DFT-r2SCAN run on Y2PSe (I41/amd) finished: volume = 23.4 Å³ per atom
DFT-PBEsol run on Pt8Sc (I4/mmm) finished: volume = 15.2 Å³ per atom